formula	symmetry	case	theory	remark	substitution energy [eV]
InGa2Al2Sb5	Cm	Si substituting for Ga (site 1 of 2), 1 in 6	PBEsol	doubtful	1.05
TaIr	No. 51	W dopant on an Ir site (site 1 of 2), substitution level 1/12	PBEsol	-	1.87
B19 TiPd	-	Hf dopant on a Ti site, substitution level 1/16	r2SCAN+SOC	doubtful: it includes the strain energy of another functional's geometry	-0.13
A15 V3Si	Pm-3n	Ru substituting for V, 1 in 24	optB88-vdW	doubtful: it includes the strain energy of another functional's geometry	-0.94
CsNbCl6	No. 166	Ti dopant on a Nb site, substitution level 1/4	mBEEF	-	0.82
Sr2Ir3AgGa4	No. 21	Hg dopant on a Ga site (site 3 of 3), substitution level 1/12	PBEsol	-	1.08
GaS	No. 166	Mo dopant on a Ga site, substitution level 1/14	rVV10	-	2.85
ilmenite-type MgGeO3	No. 148	W dopant on a Mg site, substitution level 1/8	WC	doubtful: it includes the strain energy of another functional's geometry	7.10